First-principles data

MgHg2ZnSe4 [Ama2] was studied in LDA (remark: doubtful: it includes the strain energy of another functional's geometry), where its energy relative to the ordered I-42m structure equals 9.556 meV/atom.
orthorhombic AgLi3I4 [Pmm2, orthorhombic] was studied in r2SCAN, where its energy relative to the ordered I-42m structure equals 0.195 meV/atom.
Within B1WC, orthorhombic ordered CuIn0.5Ga0.5Te2 [Pmm2, orthorhombic] (remark: doubtful: it includes the strain energy of another functional's geometry) is found to have an energy relative to the ordered I-42m structure of 3.431 meV/atom.
Within r2SCAN+SOC, tetragonal SnCdCu2Te4 [I-4, tetragonal] (remark: doubtful: it includes the strain energy of another functional's geometry) is found to have an energy relative to the ordered I-42m structure of 2.580 meV/atom.
Within PET-OMat-S (machine-learned potential), Cu2CdSiS4 [C2] is found to have an energy relative to the ordered I-42m structure of 19.54 meV/atom.
Within HSE06, orthorhombic GaZn2AgS4 [Ama2, orthorhombic] is found to have an energy relative to the ordered I-42m structure of 42.92 meV/atom.
orthorhombic SnIn2ZnSb4 [Amm2, orthorhombic] was studied in HSEsol (remark: doubtful: it includes the strain energy of another functional's geometry), where its energy relative to the ordered I-42m structure equals 9.851 meV/atom.
Ca2CdZnSe4 [Pmm2] was studied in r2SCAN50 (remark: doubtful: it includes the strain energy of another functional's geometry), where its energy relative to the ordered I-42m structure equals 5.428 meV/atom.
Within LDA, MgGa2SnN4 [Pmm2] (remark: doubtful: it includes the strain energy of another functional's geometry) is found to have an energy relative to the ordered I-42m structure of 46.89 meV/atom.
Within HSE06, orthorhombic ordered CuGa0.5Al0.5S2 [Ama2, orthorhombic] is found to have an energy relative to the ordered I-42m structure of 45.84 meV/atom.
In4AsSb3 [Pc] was studied in HSE06 (remark: doubtful: it includes the strain energy of another functional's geometry), where its energy relative to the ordered I-42m structure equals 2.365 meV/atom.
Within LDA, Cu2BiScSe4 [Pmm2] (remark: doubtful: it includes the strain energy of another functional's geometry) is found to have an energy relative to the ordered I-42m structure of 2.402 meV/atom.
Within MACE-MPA-0 (machine-learned potential), monoclinic GaCd2AgO4 [C2, monoclinic] is found to have an energy relative to the ordered I-42m structure of 23.30 meV/atom.
Within PBEsol, triclinic copper zinc germanium sulfide [P1, triclinic] is found to have an energy relative to the ordered I-42m structure of 5.212 meV/atom.
orthorhombic Pb2ZnBeAs4 [Ama2, orthorhombic] was studied in MS1 (remark: doubtful: it includes the strain energy of another functional's geometry), where its energy relative to the ordered I-42m structure equals 14.62 meV/atom.
Within optB86b-vdW, triclinic CdCu2GeTe4 [P1, triclinic] (remark: doubtful: it includes the strain energy of another functional's geometry) is found to have an energy relative to the ordered I-42m structure of 45.84 meV/atom.
monoclinic ordered Cd0.25Hg0.75S [Pc, monoclinic] was studied in HSE06, where its energy relative to the ordered I-42m structure equals -0.274 meV/atom.
Within AM05, monoclinic ordered AlAs0.25Sb0.75 [Pc, monoclinic] (remark: doubtful: it includes the strain energy of another functional's geometry) is found to have an energy relative to the ordered I-42m structure of 3.537 meV/atom.
Within SG4, orthorhombic Ga2MgSiAs4 [Aem2, orthorhombic] is found to have an energy relative to the ordered I-42m structure of 24.60 meV/atom.
Within HSE06, orthorhombic ordered In0.75Al0.25Sb [Amm2, orthorhombic] is found to have an energy relative to the ordered I-42m structure of 7.881 meV/atom.
Within HSE06, tetragonal AlAgMg2S4 [I-4, tetragonal] is found to have an energy relative to the ordered I-42m structure of 15.37 meV/atom.
triclinic TlHg2LiTe4 [P1, triclinic] was studied in r2SCAN (remark: doubtful: it includes the strain energy of another functional's geometry), where its energy relative to the ordered I-42m structure equals 2.791 meV/atom.
BeAg2SnTe4 [Ama2] was studied in r2SCAN-L (remark: doubtful: it includes the strain energy of another functional's geometry), where its energy relative to the ordered I-42m structure equals 17.20 meV/atom.
Within LDA, orthorhombic GaCuMg2Se4 [Aem2, orthorhombic] (remark: doubtful: it includes the strain energy of another functional's geometry) is found to have an energy relative to the ordered I-42m structure of 9.178 meV/atom.